{"formula": "NO/MgO(100) adsorption system with a bare substrate", "case": "coverage 0.71 per nm², intact", "xc": "r2SCAN+rVV10", "shortest bond from adsorbate N to surface Mg [Å]": 2.39, "largest change in N-O bond length on adsorption [Å]": 0.012}